Computed values

crystal  space group  system  theory  remark  result
AlB2-type titanium diboride  P6/mmm, no. 191  +1.2% uniaxial deformation along [11$\bar{2}$0]  PBEsol  -  DOS within ~0.2 eV of E$_F$ 0.131 states/eV per atom; strain energy per atom 2.108 meV atom⁻¹; applied uniaxial stress (σ > 0 for tension) 7.602 GPa
BaRhO$_6$I  P312, no. 149  15 GPa  HSE06  doubtful: two programs disagree under PBEsol  atomic volume 13.4 A^3/atom